{"compound": "SbSc2Te", "space_group": "P63/mmc", "method": "r2SCAN+rVV10, quasi-harmonic to first order", "mean linear thermal expansion coefficient at 300 K from r2SCAN [×10⁻⁶ K⁻¹]": 11.4, "mean αL (r²SCAN, 300–1000 K) [×10⁻⁶ K⁻¹]": 12.0, "r2SCAN-calculated mean Grüneisen constant at 300 K": 1.51, "constant-volume thermal pressure coefficient at 300 K from the r2SCAN functional [MPa/K]": 2.38}